Compound; Space group; Case; Theory; Remark; Result; experiment
β-SrSi2; I41/amd; -2.4% uniaxial strain along [001]; r2SCAN; -; "a 4.476 Å; length of lattice vector c 13.49 Å; ρ_calc 3.534 g cm⁻³; mean nearest-neighbor separation 2.583 Å; shortest Si–neighbor distance in the first coordination shell 2.296 Å; longest center-to-vertex distance in the Si coordination polyhedron 2.483 Å"; SrSi2 (α-ThSi2 type, I41/amd): a = 4.438, c = 13.83 Å (high-pressure high-temperature synthesised form, X-ray diffraction), density = 3.51 g/cm³ (high-pressure high-temperature synthesised form, X-ray diffraction)
ordered Si₀.₅Ge₀.₅; P1, triclinic; at 10 GPa; SevenNet-0 (machine-learned potential); doubtful; cell volume per atom 18.2 Å³/atom; -
SnAsSe; -; two-dimensional structure; PET-OMAD-S (machine-learned potential); -; formation energy -0.13 eV atom⁻¹; -
Ga2AlAs3; Imm2; +0.8% uniaxial strain along [010]; PET-OMat-S (machine-learned potential); -; lowest optical phonon frequency at Γ (imaginary shown as negative) 76.18 cm^-1; -
RhRu; R3̄m, rhombohedral; -1.5% biaxial strain parallel to (112̄0); r2SCAN; -; "Fermi-surface average of vF 6.394 10⁵ m/s; average of the two in-plane principal stresses (tension taken as positive) -10.60 GPa"; -
Hf₂SrBaO₆; Pmm2, orthorhombic; -; MACE-MPA-0 (machine-learned potential); -; formation energy -3.52 eV atom⁻¹; -
CoCl₂; I4̄2d, tetragonal; -; MACE-MPA-0 (machine-learned potential); not the ground state; bulk modulus K 7 GPa; CoCl2 (R-3m): bulk modulus = 22.9 GPa
Mn₂Co₃S₂; R3̄m, rhombohedral; -4.5% biaxial strain parallel to (0001); PBE; -; "electronic density of states near the Fermi level (within about 0.2 eV) 0.772 states/eV per atom; spin polarization near the Fermi level 69.41 %; highest spin moment of any atom 3.526 μ_B"; -
VSeS; P6̄m2, hexagonal; -; LDA; -; magnetic moment per atom 0.18 μ_B/atom; -
ordered W₀.₅Mo₀.₅S₂; P6̄m2, hexagonal; +1.5% biaxial strain parallel to (0001); PET-OMAD-S+D3(BJ) (machine-learned potential); -; cell volume per atom 16.8 Å³/atom; -
ordered Ga₀.₅Al₀.₅N; P3m1, trigonal; -2% biaxial strain parallel to (0001); r2SCAN; -; "strain energy 13.85 meV/atom; average of the two in-plane principal stresses (tension taken as positive) -10.23 GPa"; -
NiFeMn₂; P4/mmm, tetragonal; -; PBEsol; -; "a 2.834 Å; length of lattice vector c 5.595 Å; ρ_calc 8.294 g cm⁻³; mean nearest-neighbor separation 2.434 Å; shortest Ni–neighbor distance in the first coordination shell 2.464 Å; longest center-to-vertex distance in the Ni coordination polyhedron 2.464 Å"; -